DFT results

| Formula | Case | Functional | Remark | ¹⁷O quadrupolar coupling constant C_Q [MHz] |
|---|---|---|---|---|
| amorphous phase of InGaZnO4 (3 K/ps quench) | O atom (bonded to 2 In and 2 Zn; 3.77 Å from the defect) at interstitial H (charge -1; as a hydroxyl; nearest metals Ga at 2.2 Å, In at 2.5 Å, Zn at 2.6 Å, Ga at 2.7 Å and Ga at 2.8 Å) | HSE06 on r²SCAN geometries | such values missed their lab check; a learned potential made the glass; it may ionize in a larger cell; metals trap two of the electrons, and in HSE06 such forms are almost never as stable as charge +1; includes a lasting rearrangement of the glass; the sign means little, as η is near 1 | -3.08 |